- Ba$_{6}$Sr$_{8}$Ni [R$\bar{3}$, #148], (0001) slab, 13.9 Å thick film: BEEF-vdW DOS near E$_{F}$ (about ±0.2 eV) 1.300 states/eV per atom
- Y3IrNi2Al3 [P31m], neutral Ni-on-Y antisite, 27-atom cell: DFT-r2SCAN DOS near E$_{F}$ (about ±0.4 eV) 0.616 states/eV per atom
- TiV5 [Cmmm]: DFT (LDA) DOS near E$_{F}$ (about ±0.2 eV) 1.732 states/eV per atom
- CrNiRh$_{2}$ [P4/mmm, #123]: DFT-PBEsol calculated bandgap 0.00 eV
- Y$_{6}$NiSb$_{2}$ [P$\bar{6}$2m, #189]: DFT-r2SCAN DOS near E$_{F}$ (about ±0.4 eV) 0.707 states/eV per atom, spin polarization P close to the Fermi level 8.29 %, highest spin moment of any atom 0.467 Bohr magnetons
- ErAuSn [P63mc], (10-10) surface, 4.0 Å film: DFT-r2SCAN E$_{surf}$ 1.08 J/m²
- SnGe$_{3}$ [R$\bar{3}$, #148], (10$\bar{1}$0) slab, 9.0 Å thick film: PET-OMat-S (machine-learned potential) E$_{surf}$ 0.46 J/m²
- BaPdSn [P2$_{1}$3, #198], (001) slab, 14.2 Å thick film: BEEF-vdW (remark: doubtful: it includes the strain energy of another functional's geometry) E$_{surf}$ 0.70 J/m²
- Ga$_{3}$Al$_{3}$PAs$_{5}$ [Pm, #6], neutral vacancy on the As sublattice (site 5 of 5), 24-atom supercell, referenced to the pure elements: LAK (remark: doubtful: it includes the strain energy of another functional's geometry) defect formation energy 3.63 eV
- MgCd$_{2}$HgTe$_{4}$ [Amm2, #38], Ga replacing Cd, on 1 of 8 sublattice sites: DFT-HSE06 calculated widest DOS gap near the Fermi level E$_{F}$ 0.885 eV, calculated energy separation between the highest filled and lowest empty states 0.000 eV
- In$_{2}$AlAs$_{3}$ [C2, #5], (100) slab, 18.9 Å thick film: DFT-PBEsol VBM depth below vacuum 5.04 eV
- Zr$_{3}$NbGa$_{2}$C$_{2}$ [P3m1, #156], (11$\bar{2}$0) slab, 8.1 Å thick film: DFT-PBEsol E$_{surf}$ 2.26 J/m²